Computed values

ZrNbNi₂Ge₄ in P4mm, No. 99 / optB88-vdW / net spin moment 0.01 μ_B/atom